Calculated properties

## SrMgHg₂In₂ in P3̄m1, #164
r²SCAN results
DOS within ~0.2 eV of E_F: 0.381 states/eV per atom

## TiMnCo₄Pb₂ in P4/nmm, #129, lattice fixed to that of TiMnCo₄Sn₂
AM05 results
DOS within ~0.4 eV of E_F: 0.610 states/eV per atom
degree of spin polarisation around E_F: 3.02 %
largest atomic spin magnetic moment: 3.264 Bohr magnetons

## TaMoRuCo₄Rh in Amm2, #38
HSE06 results
volume per atom: 12.2 A^3/atom

## KGaGeO₄ in I4̄, #82, ordered, space group I4̄, 33% unlike pairs
LDA results
remark: doubtful: it includes the strain energy of another functional's geometry
formation energy from the elements: -1.98 eV/atom

## LaPdMnGe2 in I-4m2, spins 120° spiral
AM05 results
DOS within ~0.4 eV of E_F: 0.556 states/eV per atom
largest atomic spin magnetic moment: 3.399 Bohr magnetons

## SrI2 in R-3m
HSE06+D3 results
theoretical band gap: 4.81 eV

## Ca₅Bi₂O₂ in P4/mmm, #123, +3.6% (001) biaxial strain, out-of-plane dimension fixed
RS-DDH results
strong optical absorption onset E_onset at 10 μm⁻¹: 1.988 eV
reflectivity at 589 nm: 30.70 %
refractive index at 589 nm: 3.365
extinction coefficient at 589 nm: 0.610
refractive index at 193 nm: 1.156
extinction coefficient at 193 nm: 1.764

## Li₂BaSiO₄ in I4̄2m, #121, +2% equibiaxial strain in (100)
r²SCAN results
theoretical band gap: 5.27 eV